Calculated properties

Compound	Space group	Method	σ_abs/V for a small spherical nanoparticle in water at λ = 400–700 nm [μm²/μm³]	σ_abs/V for a small spherical nanoparticle in water at λ = 700–1350 nm [μm²/μm³]
Ti2CTe	P6_3/mmc, hexagonal	r2SCAN	16	6.6
Y2Ru2Al	C2/c, monoclinic	r2SCAN	13	4.4
Bi2Cu2InO4S2	I4/mmm, tetragonal	r2SCAN+rVV10	4.1	2.1
Sc3Cu2Zn4	C2/m, monoclinic	r2SCAN	25	5.3
SrY4In5	P4/mmm, tetragonal	r2SCAN	16	4.5
Ba3RhAu	P21/m	r2SCAN	24	9.2
YMgGaGe2	P3m1, trigonal	r2SCAN	9.5	3.1
Cu3Mn4ThO12	Im-3, cubic	r2SCAN+U	9.6	13